α-cristobalite SiO2(101) with 4.9 single silanols per nm², etch step (*O)SiF3 + ClF3(g) → *OClF2 + SiF4(g) (ClF3 breaking the last Si-O back bond; once the site has reacted with 2 HF), 1.63 nm² cell; r2SCAN+rVV10 (remark: this method missed its lab check on barriers; a higher saddle may lie on the way; a lower path may exist; the saddle covers only a later part of the step); ΔE‡ relative to the adsorbed reactants: 0.69 eV; ΔE‡ measured from the separated reactants: 0.13 eV; overall energy barrier (largest increase from any state to a subsequent one, including desorption): 0.69 eV
Si(100)-(2×1), with one NH2 and one H on each dimer, and every NH2 on the same side of the row, reaction N-H* + Ti(NMe2)4 → N-Ti(NMe2)3* + HNMe2 (first ligand exchange), 1.18 nm² cell; HSE06-D3(BJ)//r2SCAN+rVV10 (remark: r2SCAN+rVV10 missed its lab check on barriers); barrier height ΔE‡ referenced to the adsorbed reactant state: 0.60 eV; E(TS) − E(separated reactants): -0.14 eV; Ea,rev (from adsorbed products): 0.52 eV; overall energy barrier including desorption (largest rise from any state to a subsequent one): 0.60 eV
H-covered Ge(001)-2×1, reaction CH3(g) + H* → CH4(g) (abstraction by a radical) at a surface Ge atom, 2.56 nm² supercell; HSE06-D3(BJ)//r2SCAN+rVV10 with a CCSD(T) cluster correction (remark: r2SCAN+rVV10 missed its lab check on barriers); forward reaction barrier from the adsorbed state: 0.13 eV; apparent barrier referenced to separated reactants: -0.03 eV; activation energy of the reverse reaction starting from the adsorbed products: 1.65 eV; overall energy barrier including desorption (largest rise from any state to a later one): 0.15 eV
amorphous Si3N4 substrate covered with NH2 at 4.3 per nm² and NH at 4.3 per nm², etch step (*N)2(*NH)Si(NH2) + HF(g) + HF(g) → (*N)2SiF(NH2)···*NH2 + HF(g) (HF adding across the Si-N back bond (to *NH), with a second HF as the proton's relay), reacting Si with initial Si–N 1.71, 1.71, 1.81, 1.85 Å, 1.16 nm² supercell; RPBE//r2SCAN+rVV10 (remark: r2SCAN+rVV10 missed its lab check on barriers; a higher saddle may lie on the way; a proton is already shared or passed in the adsorbed state; its edge-sharing tetrahedra may be unusually reactive; one patch of a glass that a learned potential made; one site of one small amorphous model; other bonds change too; the saddle covers only a later part of the step; the surface is metastable, as it has a lower form); ΔE‡ relative to the adsorbed reactants: 1.18 eV
amorphous Si2N2O with 1.7 NH2, 3.4 OH and 3.4 NH per nm², etch step (*O)SiF3 + HCl(g) → *OH + SiClF3(g) (HCl breaking the last Si-O back bond; once the site has reacted with 2 HF; the site also has a dative bond to *NH2), at the Si that starts bonded to F at 1.64, F at 1.64, F at 1.67, N at 1.75 and O at 1.77 Å, whose 1.77 Å bond breaks, 1.18 nm² cell; RPBE//r2SCAN+rVV10 (remark: r2SCAN+rVV10 missed its lab check on barriers; a higher saddle may lie on the way; a proton is already shared or passed in the adsorbed state; its edge-sharing tetrahedra may be unusually reactive; one patch of a glass that a learned potential made; one site of one small amorphous model; other bonds change too; the reference surface relaxed to a lower form; the surface is metastable, as it has a lower form); ΔE‡ relative to the initial state of the path: 2.96 eV